| crystal | symmetry | system | functional | result |
|---|---|---|---|---|
| SbBN<sub>2</sub> | P-6m2 | - | rSCAN | density of states within about 0.2 eV of the Fermi level 0.376 states/eV per atom; mean Fermi velocity 3.640 10⁵ m/s |
| Pt<sub>2</sub>PbSi | Pmc2<sub>1</sub> | on the lattice of Pt2GeSi | DFT-PBEsol | density of states within about 0.2 eV of the Fermi level 0.201 states/eV per atom |